First-principles data

Q: What does DFT-PBEsol give for the (11-20) surface of GeSiCSn [P3m1] (7.4 Å thick film)?
A: The ionisation energy is 4.6 eV.

Q: What does DFT (LDA) give for Li2TaNbO6 [R3]?
A: The Voigt–Reuss–Hill shear modulus is 85.16 GPa, the VRH Young's modulus is 210.8 GPa, the isotropic Poisson ratio (VRH) is 0.238, the longitudinal sound velocity v_l (polycrystalline) is 6.293 km s⁻¹, the transverse acoustic velocity v_T in polycrystalline form is 3.692 km s⁻¹ and the θ_D from elastic constants is 561.9 K.

Task: estimate the DFT-r2SCAN result for the (010) surface of GeSn2N4 [P21/m] (5.0 Å thick film) (remark: doubtful: the gap is so narrow that the bands may be crossed or inverted).
Answer: calculated E_gap 0.0 eV

Task: estimate the HSEsol result for the (010) surface of AlNbO4 [Pnc2] (6.9 Å film).
Answer: calculated E_g^dir 4.262 eV